Calculated properties

According to r²SCAN with spin–orbit coupling, MgO has an energy separation between the VBM and the split-off band of 0.037 eV, a valence-band spin splitting of 0.00 meV, a k-linear spin-splitting coefficient of the valence band of 0.00 eV Å, a conduction band spin-splitting energy of 0.00 meV and a conduction-band spin-splitting constant α of 0.00 eV Å.
At the r²SCAN with spin–orbit coupling level, ZnCdTe2 (R3m) shows an energy separation between the VBM and the split-off band of 0.83 eV, a valence-band spin splitting of 0.00 meV, a conduction band spin-splitting energy of 0.00 meV and a conduction-band spin-splitting constant α of 0.21 eV Å.
At the r²SCAN with spin–orbit coupling level, In2ZnS4 (P-42m) shows an energy separation between the VBM and the split-off band of 0.065 eV, a valence-band spin splitting of 0.00 meV and a conduction band spin-splitting energy of 0.00 meV.
At the r²SCAN with spin–orbit coupling level, CdSiSb2 (I-42d) shows an energy separation between the VBM and the split-off band of 0.64 eV, a valence-band spin splitting of 12 meV, a k-linear spin-splitting coefficient of the valence band of 0.57 eV Å and a conduction band spin-splitting energy of 0.00 meV.
At the r²SCAN with spin–orbit coupling level, ZrAg3RbS4 (P-43m) shows an energy separation between the VBM and the split-off band of 0.072 eV, a valence-band spin splitting of 0.00 meV and a conduction band spin-splitting energy of 0.00 meV.
At the r²SCAN with spin–orbit coupling level, SnMgAsP (I212121) shows an energy separation between the VBM and the split-off band of 0.19 eV, a valence-band spin splitting of 1 meV, a k-linear spin-splitting coefficient of the valence band of 0.09 eV Å and a conduction band spin-splitting energy of 0.00 meV.
According to r²SCAN with spin–orbit coupling, AlVFe2 (Fm-3m) has an energy separation between the VBM and the split-off band of 0.054 eV, a valence-band spin splitting of 0.00 meV, a k-linear spin-splitting coefficient of the valence band of 0.00 eV Å, a conduction band spin-splitting energy of 0.00 meV and a conduction-band spin-splitting constant α of 0.00 eV Å.
According to r²SCAN with spin–orbit coupling, Sr2YSbO6 (Fm-3m) has an energy separation between the VBM and the split-off band of 0.018 eV, a valence-band spin splitting of 0.00 meV, a k-linear spin-splitting coefficient of the valence band of 0.00 eV Å, a conduction band spin-splitting energy of 0.00 meV and a conduction-band spin-splitting constant α of 0.00 eV Å.
According to r²SCAN with spin–orbit coupling, Zn2CdMgTe4 (I-42m) has an energy separation between the VBM and the split-off band of 0.84 eV, a valence-band spin splitting of 0.00 meV and a conduction band spin-splitting energy of 0.00 meV.
At the r²SCAN with spin–orbit coupling level, N2H8PdBr6 (Fm-3m) shows an energy separation between the VBM and the split-off band of 0.28 eV, a valence-band spin splitting of 0.00 meV, a k-linear spin-splitting coefficient of the valence band of 0.00 eV Å, a conduction band spin-splitting energy of 0.00 meV and a conduction-band spin-splitting constant α of 0.00 eV Å.
At the r²SCAN with spin–orbit coupling level, IrNaK2Cl6 (I4/m) shows an energy separation between the VBM and the split-off band of 0.60 eV, a valence-band spin splitting of 0.00 meV, a k-linear spin-splitting coefficient of the valence band of 0.00 eV Å, a conduction band spin-splitting energy of 0.00 meV and a conduction-band spin-splitting constant α of 0.00 eV Å.
At the r²SCAN with spin–orbit coupling level, TaCs3Te4 (I-43m) shows an energy separation between the VBM and the split-off band of 0.40 eV, a valence-band spin splitting of 1 meV and a conduction band spin-splitting energy of 3 meV.